Simulation summary

r2SCAN+rVV10 gives a Ni substitutional on Ge ($\mathrm{Ni_{Ge}}$) in hexagonal Bi$_2$Ge$_3$O$_9$ (P6$_3$/m, #176) (1 out of 6) a total spin moment m$_s$ of the cell of 4 μB and a maximum atom-resolved spin moment of 2.036 μB.

mBEEF gives an Ag substitutional on In ($\mathrm{Ag_{In}}$) in wurtzite indium nitride (P6$_3$mc, #186) (1 out of 18) a total spin moment m$_s$ of the cell of 2.074 μB and a maximum atom-resolved spin moment of 0.395 μB.

r2SCAN+D3(BJ)-ATM predicts that a neutral missing Cs atom ($\mathrm{V_{Cs}}$) in cubic RbCsTe (F-43m, #216) (24 atoms per supercell) has a total spin moment m$_s$ of the cell of 1 μB and a maximum atom-resolved spin moment of 0.138 μB.

HSE06 predicts that a Mg substitutional on Pt ($\mathrm{Mg_{Pt}}$) in L12-ordered PtFe$_3$ (1 out of 8) has a total spin moment m$_s$ of the cell of 76.99 μB and a maximum atom-resolved spin moment of 3.255 μB.

r2SCAN gives a Na substitutional on Ce ($\mathrm{Na_{Ce}}$) in fluorite ceria (1 out of 16) a total spin moment m$_s$ of the cell of 3 μB and a maximum atom-resolved spin moment of 0.303 μB.

HSE06 gives an In substitutional on Al ($\mathrm{In_{Al}}$) in tetragonal Al$_2$CuMo (P4/mmm, #123) (6.25% In substitution) (remark: doubtful) a total spin moment m$_s$ of the cell of 6.028 μB.

HSE06 gives a neutral missing Ga atom ($\mathrm{V_{Ga}}$) in monoclinic AlGaMg$_3$N$_4$ (Cc, #9) (36 atoms per supercell) (remark: doubtful) a total spin moment m$_s$ of the cell of 3 μB.

LDA gives a neutral missing Sb atom ($\mathrm{V_{Sb}}$) (9-fold site) in monoclinic ordered Cs$_{1.5}$K$_{0.5}$AgSb (Pm, #6) (32 atoms per supercell) (remark: doubtful) a total spin moment m$_s$ of the cell of 0.476 μB and a maximum atom-resolved spin moment of 0.008 μB.

optB86b-vdW gives a neutral missing Al atom ($\mathrm{V_{Al}}$) (site 2 of 4) in trigonal Al$_2$ScN$_3$ (P3m1, #156) (48 atoms per supercell) (remark: doubtful: the moment doesn't fit the electron count, so bands are partly filled on this k-mesh) a total spin moment m$_s$ of the cell of 1.849 μB and a maximum atom-resolved spin moment of 0.438 μB.

HSE06 predicts that a Ru substitutional on Mn ($\mathrm{Ru_{Mn}}$) in cubic MnCaBa$_2$O$_6$ (Fm-3m, #225) (1 out of 4) has a total spin moment m$_s$ of the cell of 5 μB and a maximum atom-resolved spin moment of 2.528 μB.

r2SCAN gives neutral interstitial As ($\mathrm{As_{i}}$) in monoclinic AsNbO$_4$ (P2$_1$, #4) (24 atoms per supercell) (remark: doubtful: the cell isn't fully relaxed) a total spin moment m$_s$ of the cell of 1 μB and a maximum atom-resolved spin moment of 0.207 μB.

r2SCAN predicts that a Sb substitutional on Te ($\mathrm{Sb_{Te}}$) in tetragonal HgCd$_2$S$_2$Te (I-4m2, #119) (1 out of 5) has a total spin moment m$_s$ of the cell of 1 μB and a maximum atom-resolved spin moment of 0.249 μB.

r2SCAN predicts that neutral antisite Mn on the In sublattice ($\mathrm{Mn_{In}}$) in rhombohedral TaInMn$_2$O$_6$ (R3, #146) (40 atoms per supercell) has a total spin moment m$_s$ of the cell of 6 μB and a maximum atom-resolved spin moment of 4.334 μB.

PBEsol predicts that a neutral missing Rb atom ($\mathrm{V_{Rb}}$) in triclinic CrRbI$_3$ (P-1, #2) (30 atoms per supercell) has a total spin moment m$_s$ of the cell of 23 μB and a maximum atom-resolved spin moment of 3.620 μB.

r2SCAN0 predicts that a Se substitutional on P ($\mathrm{Se_{P}}$) in orthorhombic ordered AlP$_{0.25}$As$_{0.25}$Sb$_{0.5}$ (Amm2, #38) (1 out of 4) (remark: doubtful) has a total spin moment m$_s$ of the cell of 0.500 μB and a maximum atom-resolved spin moment of 0.030 μB.

PBEsol gives As substituting for Te (4-fold site) in CsAlTe2 (C2) (1 in 16) a total spin moment m$_s$ of the cell of 1 μB and a maximum atom-resolved spin moment of 0.354 μB.